First-principles data

Crystal; Space group; Method; Largest lasting magnetic moment of any d shell in the paramagnetic regime [μ_B]; Largest instantaneous d-electron local moment [μ_B]
Ir5 Mo2 Pt1; Amm2; PBEsol+DMFT; 0.099; 1.764